DFT results

optB86b-vdW gives orthorhombic CsNdCuTe3 (Cmc21, orthorhombic) an enthalpy of formation of -0.95 eV atom⁻¹.

In the lab, ZnGeAs2 (I-42d) shows a formation enthalpy of -73.2 kJ/mol. HSE06 gives chalcopyrite zinc germanium diarsenide (I-42d, tetragonal) an enthalpy of formation of -0.23 eV atom⁻¹.

LDA gives Al3B4 (R-3m) an enthalpy of formation of -0.04 eV atom⁻¹.

r2SCAN+U predicts that KNiO2 (P-1) has an enthalpy of formation of -1.27 eV atom⁻¹.

r²SCAN gives orthorhombic Fe6SiB2 (Immm, orthorhombic) an enthalpy of formation of -0.18 eV atom⁻¹.

r2SCAN+rVV10 predicts that Mg2SnS2Cl4 (P-3m1) has an enthalpy of formation of -1.66 eV atom⁻¹.

HSE06 gives monoclinic GeSiTe3 (C2, monoclinic) an enthalpy of formation of -0.10 eV atom⁻¹.

r2SCAN+U predicts that Na2NiTiO4 (C2/c) has an enthalpy of formation of -2.31 eV atom⁻¹.